DFT results

formula, symmetry, functional, "average κ_lat (r2SCAN+vdW, 300 K) [W/(m K)]"
BeNa₄P₂, "R3̄m, no. 166", Boltzmann equation in r²SCAN+rVV10, 2.88